{"formula": "β-HNi", "case": "(1 1 0) slab, 11.7 Å slab", "xc": "PET-OMat-S (machine-learned potential)", "surface energy γ [J/m²]": 1.50}
{"formula": "S5Te3W4", "case": "two-dimensional crystal", "xc": "RPBE", "remark": "doubtful: it includes the strain energy of another functional's geometry", "ΔE_f [eV atom⁻¹]": -0.44}